Computed values

BaHSI (space group R3m) by r²SCAN+rVV10 → computed min. direct gap 4.29 eV
tetragonal BF$_{6}$KNa$_{2}$ (space group I$\bar{4}$m2, tetragonal) by DFT (r2SCAN) → ε$_{∞}$ 1.81
cubic Ba$_{2}$HgSi (space group Fm$\bar{3}$m, cubic) by DFT (r2SCAN) → cell volume per atom 34.0 Å3/atom
A15 AlNb$_{3}$ by DFT (r2SCAN) → crystallographic density D$_{x}$ 7.29 g/cm³, energy relative to competing phases 37 meV/atom, cohesive energy E$_{c}$ 5.95 eV/atom, DOS at E$_{F}$ 1.65 per eV per atom [expt.: density = 7.272 g/cm³ (X-ray)]
SrZn2Al2 (space group I4/mmm) by DFT (r2SCAN) → phonon-limited resistivity at 300 K along the most conductive direction (r2SCAN) 9.65 μΩ-cm, maximum-to-minimum directional resistivity ratio from the r²SCAN functional 1.3, ρ$_{ph}$(77 K) from Ziman's formula with r2SCAN 1.48 μΩ-cm, phonon-limited (1/ρ)(dρ/dT) at T = 300 K from r2SCAN 0.37 % per K, τ$_{Drude}$(300 K) 12.9 fs, r2SCAN plasma frequency 6.02 eV
cubic Cl$_{6}$PaRb (space group F$\bar{4}$3m, cubic) by DFT (r2SCAN) → cell volume per atom 35.6 Å3/atom
monoclinic AsNa$_{7}$Pd$_{2}$ (space group C2/m, monoclinic) by DFT (r2SCAN) → total magnetic moment per atom 0.00 μ_B/atom
SnBrF (space group Pnma) by an optimally tuned hybrid with spin-orbit coupling → computed band-gap energy 4.57 eV